{"formula": "Nb3TeI7", "sg": "P3m1", "xc": "r²SCAN and r²SCAN+rVV10", "highest polar LO phonon frequency [1/cm]": 274}
{"formula": "CaCo3(P2O7)2", "sg": "P21/c", "xc": "r²SCAN+U and HSE06", "highest polar LO phonon frequency [1/cm]": 1234}
{"formula": "Ag2CuF6", "sg": "P21/c", "xc": "PBEsol+U", "highest polar LO phonon frequency [1/cm]": 529}
{"formula": "MgGa2Te3Se", "sg": "P1", "xc": "r²SCAN and r²SCAN+rVV10", "highest polar LO phonon frequency [1/cm]": 292}
{"formula": "Th3P4-type Th3As4", "xc": "r²SCAN and r²SCAN+rVV10", "highest polar LO phonon frequency [1/cm]": 202}
{"formula": "BaSrHfZrO6", "sg": "P2_1", "xc": "r2SCAN", "highest polar LO phonon frequency [1/cm]": 810}
{"formula": "BaO (barium oxide)", "sg": "P6_3/mmc", "xc": "r2SCAN", "highest polar LO phonon frequency [1/cm]": 417, "experiment": "BaO (Fm-3m): zone-centre LO phonon 440 cm⁻¹"}
{"formula": "BaSiO3", "sg": "C2/c", "xc": "r2SCAN", "highest polar LO phonon frequency [1/cm]": 1118}
{"formula": "kyanite-type Al2GeO5", "xc": "r2SCAN", "highest polar LO phonon frequency [1/cm]": 936}
{"formula": "SrNb2O6 (strontium niobium oxide)", "sg": "Pbam", "xc": "r2SCAN", "highest polar LO phonon frequency [1/cm]": 875}
{"formula": "3R-AgGaO2", "xc": "r2SCAN", "highest polar LO phonon frequency [1/cm]": 687}
{"formula": "CuCoAs2O7", "sg": "P1", "xc": "r²SCAN+U and HSE06", "highest polar LO phonon frequency [1/cm]": 989}